Calculated properties

Compound & Space group & System & Method & Remark & Result \\
\hline
MgCp2 adsorbed on W(110), with half a layer of O in threefold hollows (2×1) & - & adsorbed as the whole molecule, 0.88 per square nanometre & rev-vdW-DF2 & not checked against measurements; partly dissociated, with a bond stretched by over 18% & adsorption energy (negative if bound) -1.43 eV \\
oxidative addition reaction Ru(PF$_{3}$)$_{4}$ + CH$_{4}$ → RuH(CH$_{3}$)(PF$_{3}$)$_{4}$ in the gas phase & - & - & transition-state theory with Eckart tunneling on ωB97M-V//ωB97X-D3(BJ) & this method missed its lab check on rates; may be far slower at low pressure & log10 of the reaction probability per collision (100 °C, high-pressure limit) -5.7; log10 of the reaction probability per collision (200 °C, high-pressure limit) -5.4; log10 of the reaction probability per collision (300 °C, high-pressure limit) -5.2; log10 of the reaction probability per collision (400 °C, high-pressure limit) -5.1 \\
F-exchanged OH,H-co-terminated Ge(100)-(2×1) (one OH and one H per dimer, every OH on the same side of the row) with 0.8 OH per nm² converted to F & - & cell area 1.28 nm² & r²SCAN+rVV10 & from a provisional projection & mean ICOHP of the intact back bonds to Ge before the modification (surface Ge bonded to 1 F of the added atoms) -5.10 eV; mean ICOHP of the intact back bonds to Ge after the modification (surface Ge bonded to 1 F of the added atoms) -5.14 eV \\
metal-insulator-metal stack of monoclinic (010) HfO$_{2}$ with (001) TiN electrodes & - & N atom (bonded to 1 N at 1.40 Å and 4 Ti at 1.99 to 2.13 Å; 2.5 Å from the defect's centre; 0.3 Å into the electrode from the electrode's outer plane) at interstitial O (2.3 Å into the electrode from the electrode's outer plane) in a stack & LAK ΔSCF on r²SCAN geometries & atoms' shifts narrowly missed their lab check; one small model of the interface; the stack has a lower, rebuilt form; includes a wider rearrangement of the stack; atoms move off their sites & core-level N 1s binding-energy shift (relative to the same atom without the defect) 0.95 eV \\
aqueous [TeO$_{2}$F$_{2}$]²⁻ ion & - & seesaw geometry, singlet state & B3LYP-D4/C-PCM with 12 explicit outer waters & - & mean bond length from Te to F 2.145 Å; mean bond length from Te to oxo 1.876 Å; number of hydrogen bonds donated to the outer waters 0.00; number of hydrogen bonds accepted from the outer waters 7 \\
the reaction Mo(NH3)I2* → Mo(NH2)(HI)I* on Mo/N-terminated β-Mo2N(001) & - & - & optB88-vdW//rev-vdW-DF2 & this method puts whole depositions too far uphill & reaction energy (each species adsorbed separately) 1.20 eV \\
Sn-substituted perovskite SrHfO$_{3}$ (6 Sn on Hf sites per 8 formula units) & - & single SQS realization in space group P$\bar{1}$, no external stress, a ≤ b ≤ c in the pseudocubic frame & PBEsol on r²SCAN+rVV10 geometries & not checked against measurements & mean Born effective charge of Sr along a 2.50 e; mean Born effective charge of Sr along b 2.55 e; mean Born effective charge of Sr along c 2.54 e; mean Born effective charge of Sn along a 4.33 e; mean Born effective charge of Sn along b 4.33 e; mean Born effective charge of Sn along c 4.32 e \\
AlN:Mg,Ti (16.7 and 16.7 cat%, respectively), layered hexagonal structure with the layers fixed flat & - & film constrained in plane to the (0001) net of the wurtzite phase, equibiaxial strain +3%, alloy modeled by one Al$_{32}$Mg$_{8}$Ti$_{8}$N$_{48}$ SQS & r²SCAN+rVV10 & - & mean Bader charge of Al 2.52 e; mean Bader charge of Mg 1.70 e; mean Bader charge of Ti 2.05 e; mean Bader charge of N -2.31 e \\
hydroxylated α-Al$_{2}$O$_{3}$(0001) surface with 15.3 bridging OH groups per nm² & - & band of the C-C stretch of CH bonded to two C and Ru (one mode per cell) at the reacting site after the step O-H* + RuCp2 → O-Ru(C5H5)* + CpH, simulation cell of 1.4 nm² & DFT (PBEsol) & the product may have lower forms & mean length of the stretching bonds 1.440 Å \\
wurtzite GaN & P6$_{3}$mc, no. 186 & complex of a Sn-on-Ga substitution and a Ga monovacancy, charge +1, spin 3/2, about Cs symmetry, nucleus: Ga with 4 N at 1.93 to 1.95 Å, 3.91 Å from the atom with the most spin & r²SCAN on HSE06 geometries & the ground state is unsure; the isotropic part lacks core polarization; in a test radical the isotropic part was over 25% off the all-electron value & isotropic ⁶⁹Ga hyperfine coupling a -33.2 MHz; axial ⁶⁹Ga hyperfine coupling b (A∥ = a + 2b) 1.00 MHz \\
isolated slab with 6 metal-atom layers built from bulk ferroelectric Pca21 Hf$_{0.5}$Zr$_{0.5}$O$_{2}$ in the (010) orientation & - & polar axis c, Hf and Zr in alternate planes, 2×1 cell, bare, doped with 2 La for Hf and 1 O vacancy per 53 Å² cell, dopants in the second cation layer & PBEsol on r²SCAN+rVV10 geometries & not checked against measurements; includes a move of the O vacancy to the surface & solution energy (taking up hexagonal La2O3 and giving off monoclinic HfO2) -0.021 eV per La; change on doping in the vacuum-level step (face near the dopants minus far face) -0.67 eV \\
gaseous Nb(O)Et3⁻ & - & doublet, anion of: triethyloxoniobium & ωB97X-D3(BJ) & - & zero-point energy 5.232 eV \\
the reaction Ru(chd)(CO)3* → Ru(CO)3* + chd* on Al-terminated RuAl(100) precovered with 14.9 Al per nm² & - & 1.61 nm² cell, chd: 1,3-cyclohexadiene & harmonic transition-state theory on rev-vdW-DF2 & this method missed its lab check on clean surfaces' barriers; the surface itself rearranges; the layer is metastable; DFT didn't follow the whole path; may be too fast, as any rise to the separated fragments isn't counted & log10 of the forward rate constant in s⁻¹ (200 °C) 8.1; log10 of the forward rate constant in s⁻¹ (300 °C) 8.7; log10 of the forward rate constant in s⁻¹ (400 °C) 9.2 \\
gaseous Sn(Me-amd)2 & - & name: bis(N,N'-dimethylacetamidinato)tin & binary-encounter-Bethe (BEB) theory on G0W0 levels//ωB97X-D3(BJ) & not checked against measurements & total electron-impact ionization cross section at 50 eV 35.9 Å²; total electron-impact ionization cross section at 70 eV 37.5 Å²; total electron-impact ionization cross section at 100 eV 36.1 Å²; total electron-impact ionization cross section at 200 eV 28.2 Å²; total electron-impact ionization cross section at 500 eV 16.4 Å²; total electron-impact ionization cross section at 1000 eV 9.89 Å² \\
HfZrO$_{4}$ & Pc, no. 7 & complex of a Mg-on-Hf substitution and a W-on-Hf substitution, 0 charge state, polar o-phase, Hf and Zr ordered on alternate (001) planes & r2SCAN meta-GGA & such values missed their lab check & initial-state O 1s binding-energy shift from the perfect crystal (one atom 2.9 Å from the defect's centre) -0.35 eV; initial-state O 1s binding-energy shift from the perfect crystal (one atom 3.0 Å from the defect's centre) -0.33 eV; initial-state O 1s binding-energy shift from the perfect crystal (one atom 3.2 Å from the defect's centre) 0.54 eV; initial-state O 1s binding-energy shift from the perfect crystal (one atom 3.7 Å from the defect's centre) 0.86 eV; initial-state O 1s binding-energy shift from the perfect crystal (one atom 3.8 Å from the defect's centre) -0.47 eV; initial-state O 1s binding-energy shift from the perfect crystal (one atom 3.9 Å from the defect's centre, the lower in value of 2 sorts there) -0.03 eV \\
monoclinic HfO2 & P21/c & La on Hf's site next to Nb on Hf's site, charge +2, spin 1, about C1 symmetry, nucleus: O with 3 Hf at 2.13 to 2.16 Å, 1 O at 2.36 Å and 1 La at 2.37 Å, 2.36 Å from the atom with the most spin & r²SCAN on HSE06 geometries & the sign means little, as η is near 1 & quadrupole coupling eQVzz/h of ¹⁷O -0.52 MHz \\
uncovered Cu(111) surface & - & reaction CCTBA → CO* + C11H10Co2O5* (dissociative adsorption), surface supercell of 0.88 nm² & RPBE//r²SCAN+rVV10 & not checked against measurements; a bond of the adsorbed molecule has already changed & adsorption energy before reaction (negative if bound) 2.40 eV \\
elementary step Al(C$_{2}$H$_{5}$)(CH$_{3}$)* → Al(CH$_{3}$)* + C$_{2}$H$_{5}$* on the Al-terminated D0₂₃-ZrAl$_{3}$(110) slab & - & - & harmonic transition-state theory on r²SCAN+rVV10//rev-vdW-DF2 & the same calculation in rev-vdW-DF2 missed its lab check on barriers & log10 of the forward rate constant in s⁻¹ (200 °C) 13.0; log10 of the forward rate constant in s⁻¹ (300 °C) 13.0; log10 of the forward rate constant in s⁻¹ (400 °C) 12.9; log10 of the backward rate constant in s⁻¹ (300 °C, per site at unit coverages) 10.4 \\
surface reaction COH_ads → OH_ads + C$_{ads}$ at the Al-terminated (10$\bar{1}$1) surface of Ni$_{2}$Al$_{3}$ & - & - & rev-vdW-DF2 & this method missed its lab check & activation barrier from the adsorbed reactant 0.12 eV \\
4H-SiC & P6$_{3}$mc, no. 186 & complex of an Al-on-Si substitution and a H interstitial, k configuration on the Si sublattice, M(q = -1) = 1 μ_B, M(q = -2) = 0 μ_B & HISS & one charge is never the lowest (negative U); the pair isn't bound at some charges; this method missed its lab check & transition level above valence band (-1/-2) 1.91 eV; transition level below conduction band (-1/-2) 1.77 eV \\
elementary step SiHCl$_{3}$* → SiHCl$_{2}$* + Cl* on tetragonal MoSi$_{2}$(112) (Si termination) with N(CH$_{3}$)$_{2}$ pre-adsorbed at 4.0 per nm² & - & A = 1.24 nm² & harmonic transition-state theory on RPBE//rev-vdW-DF2 & the barrier may be too low, as DFT didn't follow the whole path; the reactant is unbound in this method, so this means little & log10 of the forward rate constant in s⁻¹ (200 °C) -0.9; log10 of the forward rate constant in s⁻¹ (300 °C) 1.6; log10 of the forward rate constant in s⁻¹ (400 °C) 3.4 \\
aqueous [Ge(C6H4NO2)(OH)4]⁻ & - & octahedral, singlet, ligand bound by 1 carboxyl O and 1 ring N; ligand, in any protonation state: picolinate & B3LYP-D4/C-PCM with no outer waters & - & O-H bond length of the most positive H 0.968 Å; zero-point energy 387.2 kJ/mol; coordination number of Ge 6 \\
reaction TiCpCl3* → Ti(cyclo[CCHCHCHCH])Cl3* + H* on Al-terminated Al3Ti(110) precovered with 8.6 Cl per nm² & - & A = 1.4 nm² & harmonic transition-state theory on rev-vdW-DF2 & this method missed its lab check on clean surfaces' barriers; the surface itself rearranges; the layer rearranges into a higher form than its reference, and a lower one may exist; may include a further rebuilding of the surface; the layer is metastable; may be too fast, as any rise to the separated fragments isn't counted & log10 of the reaction probability per collision from the gas (300 °C, if the layer doesn't block it) -17.7 \\
α-cristobalite SiO$_{2}$(101) surface with 4.9 single silanol groups/nm² & - & reaction O-SiH3* + O → O-SiH2* + OH (hydrogen abstraction by a radical; following O-H* + SiH3(NiPr2) → O-SiH3* + HNiPr2; the grafted Si is bonded to one O of the surface), simulation cell of area 1.63 nm² & r²SCAN+rVV10 & not checked against measurements & reaction energy (from the separated reactants to the separated products) -0.61 eV; reaction energy (from the separated reactants to the adsorbed products, before desorption) -1.12 eV; desorption energy of the gaseous product 0.52 eV \\
monoclinic InAl$_{7}$N$_{8}$ & Cm, no. 8 & Li-on-In substitution, alloy with ordered site occupancies & HSE06 hybrid DFT & a charge may not be stable; the host's gap may be too narrow & transition level above valence band (+4/+1) 0.07 eV; transition level below conduction band (+4/+1) 4.47 eV \\
amorphous WO3 & - & reaction W-O + NH3 → W-NH2 + H-O of one molecule with one W-O bond, at one 1.7 Å bond picked as typical, with the attacked W bonded to 5 O, and the leaving O to 1 W & r²SCAN+rVV10 & a learned potential made the glass; its cells are open ones, with large voids & calculated gap of the cell at Γ (before the molecule comes) 2.69 eV; calculated gap of the cell at Γ (with the molecule beside it, before it reacts) 2.81 eV \\
N on O's site near the interface of amorphous Al2O3 on amorphous In3GaZn2O8 & - & 2.4 Å into the amorphous In3GaZn2O8 from interface 1, at a site bonded to 2 Ga + 1 Zn, Fermi level at the VBM of amorphous In3GaZn2O8, against N2 molecules and O2 molecules & HSE06 hybrid DFT & one site in one model; includes a wider rearrangement of the stack; not checked against measurements & formation energy (charge +4) -2.75 eV; formation energy (charge +2) 0.97 eV \\
gas-phase ion-pair formation e⁻ + FeCpEt(CO)2 → FeCpEt(CO)⁻ (rearranged) + CO⁺ + e⁻ & - & - & PBE0-D3(BJ)//ωB97X-D3(BJ) & not checked against measurements; the double hybrid and the other functionals disagree & thermochemical threshold energy at 0 K 14.34 eV \\
amorphous oxide with a metal composition of In:Ga:Zn = 1:2:1 & - & O atom (bonded to 2 In and 2 Zn; 2.66 Å from the defect) at an O vacancy with one H 3.9 Å away (charge -1; as H on metal; the missing O was bonded to 1 In and 2 Ga; the metals nearest to the vacant site are In at 1.4 Å, Ga at 1.7 Å, Zn at 2.2 Å, Ga at 2.8 Å and Zn at 3.6 Å) & LAK on r²SCAN geometries & such values missed their lab check; a learned potential made the glass; metals trap two of the electrons, and in HSE06 such forms are almost never as stable as charge +1; the sign means little, as η is near 1 & quadrupole coupling C_Q of ¹⁷O -2.19 MHz \\
Mo & Im-3m & ordered alloy with Pt on 1 of 16 Mo sites, neutral Mo15Pt cell of symmetry Pm-3m, in tension along [100], other stresses relaxed & r2SCAN meta-GGA & - & strain energy (at 12.5% tensile strain) 174.1 meV/atom; strain energy (at 15% tensile strain) 222.7 meV/atom \\
monoclinic ZrO$_{2}$ & - & complex of a Cl-on-O substitution and a Nb-on-Zr substitution, charge -1, spin 1/2, on the O site with 3 Zr at a mean 2.09 Å, about C1 symmetry, nucleus: Zr with 6 O at 2.03 to 2.26 Å and 1 Cl at 2.61 Å, 3.62 Å from the atom with the most spin & HSE06 hybrid DFT & - & net spin on the atom (in its Voronoi cell) 0.002 electrons; net s spin on the atom (in its PAW sphere) 0.002 electrons \\
Si$_{3}$H$_{8}$(ads) → SiH$_{3}$SiHSiH$_{3}$(ads) + H(ads) on Si-terminated NiSi$_{2}$(111), CH$_{2}$CHCH$_{2}$-precovered at 5.2 nm⁻² & - & A = 1.15 nm² & harmonic transition-state theory on RPBE//rev-vdW-DF2 & the surface itself rearranges; the layer has a lower arrangement that the search missed; the layer rearranges into a lower form than its reference; the search may have missed a lower arrangement of the layer; the barrier may be too low, as DFT didn't follow the whole path; the reactant is unbound in this method, so this means little & log10 of the forward rate constant in s⁻¹ (200 °C) -8.4; log10 of the forward rate constant in s⁻¹ (300 °C) -5.0; log10 of the forward rate constant in s⁻¹ (400 °C) -2.6 \\